First-principles data

r2SCAN+U shifted to the HSE06 gap run on KZnFeF6 (Imma) finished: direct absorption onset at α = 1 μm⁻¹ = 4.78 eV, calculated offset of the absorption onset above the band gap = 0.31 eV, direct absorption onset at α = 10 μm⁻¹ = 6.04 eV, α_direct at λ = 589 nm = 0.00 per μm, ideal solar cell efficiency for a 0.5 μm thick absorber with direct absorption only = 0.0 %
r2SCAN run on F₇GeY (P2₁/c) finished: mean Bader charge on yttrium atoms = 2.46 e, mean Bader charge on germanium atoms = 2.84 e, mean Bader charge on fluorine atoms = -0.76 e
r2SCAN+rVV10 run on Cs₆O₅Pb₂ (P-1) finished: ΔH_f = -1.41 eV per atom
r2SCAN+rVV10 run on C₅H₃CoN₈NaO₂ (C2/c) finished: hole effective mass along the c axis = 5.0 m₀